TiOs7B16 (P-6m2), no spin by DFT (r2SCAN) → energy of formation -0.30 eV per atom
Sc2Nb2VIn (P4/mmm) by DFT-PBEsol → volume 18.9 Å³ per atom